Formula, Case, Method, Remark, Result
wurtzite gallium nitride, "(N_i + As_N) complex, total spin moment of 0 μB in the +3 charge state and 1 μB in the +2 charge state", DD-r²SCAN, "it has rearranged away from the named sites; one charge is never the lowest (negative U); one vibration describes it poorly; such barriers missed their lab check, and real ones can be far lower", classical hole capture barrier at charge +2 from the configuration coordinate diagram 0.00 eV
amorphous In-Ga-Zn oxide (In:Ga:Zn = 3:2:1), "Zn atom (bonded to 4 O; 2.67 Å from the defect) at interstitial H (charge +1; as a hydroxyl; nearest metals In at 2.3 Å, In at 2.5 Å, In at 2.6 Å, Zn at 2.7 Å and In at 2.8 Å)", LAK on r²SCAN geometries, such values missed their lab check; a learned potential made the glass, zinc-67 quadrupolar coupling C_Q -19.6 MHz
a Ge dangling bond (backed by two Si and one Ge) near the interface of SiO2 on relaxed Si0.25Ge0.75(001), "0.9 Å into the Si0.25Ge0.75 from interface 1, total charge 0, reaction: Ge• + HF → Ge-F + H", hybrid DFT (HSE06), "one path at one site in one model; the released atom ends up bonded, not free; an end point may not be fully relaxed; not checked against measurements", forward reaction barrier 1.33 eV
extra iridium atom in H-free silicon oxycarbide glass containing 9% C, "q = +1, midgap Fermi level, mean over the most stable site in each supercell", r²SCAN+rVV10 on r²SCAN geometries, not checked against measurements; the glass is a bond-switching model, solution energy with respect to elemental bulk Ir 3.81 eV; solution energy referenced to the isolated Ir atom -3.77 eV